Simulation summary

| Crystal | Space group | System | Functional | Remark | Result |
|---|---|---|---|---|---|
| Cu4LaP3 | P4/nmm | after r2SCAN structural relaxation | DFT-r2SCAN | - | resistivity–mean free path product for transport along a, constant-λ approximation 30.2 ×10⁻¹⁶ Ω m²; c-axis ρ₀λ figure of merit in the constant-mean-free-path approximation 39.0 ×10⁻¹⁶ Ω m²; ρ·λ (constant-MFP model, with ρ taken as 3/Tr σ) 32.7 ×10⁻¹⁶ Ω m² |
| α-cristobalite SiO2(101) surface with 4.9 single silanol groups per nm² | - | C atom (in C16H36MgN4; bonded to H, N and 2 C; one of 4 alike) of reacted bis(N,N'-diisopropylacetamidinato)magnesium (turned into C16H36MgN4 (with H2 from the slab, on O)), surface concentration Γ = 0.61 nm⁻² | r2SCAN+rVV10 | other products may be lower | C–H bond length 1.09 Å; C–N bond length 1.48 Å; minimum bond distance r_min(C–C) 1.52 Å; longest C-C bond distance 1.53 Å; vertical position with respect to the top non-H surface atom prior to adsorption 2.7 Å |